Within DFT-LDA, monoclinic Ba2N2Cl (C2/c) is found to have a DOS near EF (about ±0.2 eV) of 0.460 states/eV per atom.